Task: estimate the DFT-LDA result for the (010) surface of HfPtGe2 (Pmn21) (11.7 Å film).
Answer: electronic DOS in a window of about ±0.2 eV centered on the Fermi energy 0.558 states/eV per atom

Q: What does DFT-LDA give for the (010) surface of TiAl2 (Cmmm) (18.1 Å film)?
A: The electronic DOS in a window of about ±0.2 eV centered on the Fermi energy is 0.448 states/eV per atom.

Q: What does PBE+SOC give for a (100) film of ScAg2 (about 7 Å thick, with Hg for the outermost Ag)?
A: The electronic DOS in a window of about ±0.2 eV centered on the Fermi energy is 0.760 states/eV per atom.

Q: What does WC give for a (110) film of NiAl (about 12 Å thick)?
A: The electronic DOS in a window of about ±0.2 eV centered on the Fermi energy is 0.490 states/eV per atom.

Q: What does DFT (PBEsol) give for Au<sub>3</sub>Cr (111) (Pm-3m) (7.0 Å thick) (remark: doubtful)?
A: The electronic DOS in a window of about ±0.2 eV centered on the Fermi energy is 0.570 states/eV per atom.

Task: estimate the DFT (PBEsol) result for marcasite-type nickel diarsenide.
Answer: electronic DOS in a window of about ±0.2 eV centered on the Fermi energy 0.408 states/eV per atom

Q: What does WC give for α-cobalt (0001) (6.0 Å thick)?
A: The electronic DOS in a window of about ±0.2 eV centered on the Fermi energy is 1.214 states/eV per atom, the spin polarization ratio near the Fermi energy is -74.47 % and the maximum spin magnetic moment on a single atom is 1.747 μ_B.

Task: estimate the DFT-LDA result for a (0001)-oriented slab of tantalum digermanide (TaGe<sub>2</sub>) (thickness of about 9 Å, with substitution of the outermost Ge by Si).
Answer: electronic DOS in a window of about ±0.2 eV centered on the Fermi energy 0.559 states/eV per atom